DFT results

CsHgAsS3 in P21/c was studied in r2SCAN+rVV10, where its hole mass (at 2° from c) equals 1.4 m_e, its hole mass (along b) equals 5.5 m_e and its hole mass (at 2° from the normal to the bc plane) equals 8.6 m_e.

Within DFT (r2SCAN), NaPtUS3 in Cmcm is found to have a field gradient Vzz (Na) of 0.58 ×10²¹ V/m², a field gradient's asymmetry (Na) of 0.60, a quadrupole coupling size (Na) of 1.46 MHz and a highest NQR line (Na) of 0.775 MHz.

TiVSb in I4/mmm was studied in DFT (r2SCAN), where its net magnetic moment equals 0.00 μB/atom.

Within DFT (r2SCAN), Y10Ge3Te3 in P-62m, no. 189 is found to have an elastic constant (C11) of 138 GPa, an elastic constant (C12) of 51.6 GPa, an elastic constant (C13) of 34.4 GPa, an elastic constant (C33) of 118 GPa and an elastic constant (C44) of 37.2 GPa.

Within r2SCAN+rVV10, Ag3RuCl7 in Cm, no. 8 is found to have a volume of 22.3 Å³/atom.

MoZn3 in P63/mmc, no. 194 was studied in DFT (r2SCAN), where its mean interband ε2 from 800 to 2500 nm equals 25.

Li2CaPuCl8 in P-1 was studied in r2SCAN+rVV10, where its formation energy equals -2.26 eV/atom.

Within DFT (r2SCAN), Mg2FePt9 in P4/mmm, no. 123 is found to have an elastic constant (C11) of 302 GPa, an elastic constant (C12) of 176 GPa, an elastic constant (C13) of 177 GPa, an elastic constant (C33) of 301 GPa, an elastic constant (C44) of 114 GPa and an elastic constant (C66) of 113 GPa.

Within DFT (r2SCAN), VGa2Al in I-4m2, no. 119 is found to have a nearest neighbours (Ga–Al) of 2.62 Å and a nearest neighbours (V–Ga) of 2.62 Å.

Within r2SCAN+rVV10, Ag5AuTe6 in C2/m is found to have a states at the Fermi level of 0.44 per eV per atom.

Within DFT (r2SCAN), Mg2SnGeP4 in I-4, no. 82 is found to have a hole mass (in the ab plane) of 0.68 m_e and a hole mass (along c) of 0.52 m_e.

Within DFT (r2SCAN), AgScS2 in R3m, no. 160 is found to have a nearest neighbours (Ag–S) of 2.42 Å and a nearest neighbours (Sc–S) of 2.55 Å.

Within DFT (r2SCAN), BiTa7O19 in P-6c2, no. 188 is found to have a distance to the next valence band of 0.00 eV.

Pt5B2 in C2/c was studied in DFT (r2SCAN), where its elastic constant (C44) equals 56.7 GPa, its elastic constant (C55) equals 35.7 GPa, its elastic constant (C66) equals 54.0 GPa, its elastic constant (C15) equals 3.3 GPa, its elastic constant (C25) equals -6.5 GPa and its elastic constant (C35) equals 0.6 GPa.

HfTiZn4 in Pmmm was studied in DFT (r2SCAN), where its mean Bader basin volume (Hf) equals 15.3 Å³, its mean Bader basin volume (Ti) equals 12.2 Å³ and its mean Bader basin volume (Zn) equals 16.8 Å³.

Within r2SCAN+rVV10, C10H8FNO4 in P-1, no. 2 is found to have a hole mass (at 8° from [01−1]) of 2.8 m_e, a hole mass (at 5° from [1−1−1]) of 5.7 m_e and a hole mass (at 15° from a) of 19 m_e.

Within r2SCAN+U, K4MnMo3O12 in P-1, no. 2 is found to have an elastic constant (C24) of 6.6 GPa, an elastic constant (C25) of -0.5 GPa, an elastic constant (C26) of 7.8 GPa, an elastic constant (C34) of 0.4 GPa, an elastic constant (C35) of 6.1 GPa and an elastic constant (C36) of 3.2 GPa.

Within DFT (r2SCAN), B2 LaAg is found to have a wavelength (dip in reflectance) of 600 nm and a reflectance (dip in reflectance) of 48 %.

Within DFT (r2SCAN), Sr3Ir2O7 in P2/c, no. 13 is found to have a bulk over shear modulus of 2.87, a longitudinal sound speed of 5.31 km/s, a transverse sound speed of 2.59 km/s, a mean sound speed of 2.91 km/s, a Debye temperature of 366 K and a minimum lattice thermal conductivity of 1.0 W/(m K).

TlPu2Cl6 in C2/m, no. 12 was studied in r2SCAN+U, where its formation energy equals -2.13 eV/atom.

Within DFT (r2SCAN), MnPdRhSe4 in Cm, no. 8 is found to have a formation energy of -0.52 eV/atom.

Ga2SiS in I-42d, no. 122 was studied in r2SCAN shifted to the HSE06 gap, where its refractive index at 589 nm (across c) equals 3.55 and its refractive index at 589 nm (along c) equals 3.79.

Within DFT (r2SCAN), the 119Sn Mössbauer resonance in ordered Sn0.5Ge0.5O2 in Cmmm, no. 65 is found to have an isomer shift against CaSnO3 or SnO2 (Sn) of 0.03 mm/s, a quadrupole splitting (Sn) of 0.25 mm/s, a field gradient Vzz (Sn) of -2.90 ×10²¹ V/m² and a field gradient's asymmetry (Sn) of 0.50.

Within DFT (r2SCAN), LaMg5Ge2 in Immm, no. 71 is found to have a resistivity times mean free path along worst axis of 51.0 ×10⁻¹⁶ Ω m².